Calculated properties

Within PBEsol, gallium-site germanium (Ge_{Ga}) in InGaO3 [R3c] (substitution level 1/8) is found to have a substitution energy E_sub of 1.43 eV.

In substituting for Cd in CdS [Imm2] (under -1% of biaxial strain in the (110) plane, 1 in 16) was studied in SevenNet-l3i5 (machine-learned potential), where its substitution energy E_sub equals 0.08 eV.